Compound	Symmetry	System	Method	E_surf [J/m2]
FeSbAs	Pmn21	(100) surface, 7.5 Å film	MACE-MPA-0 (machine-learned potential)	1.08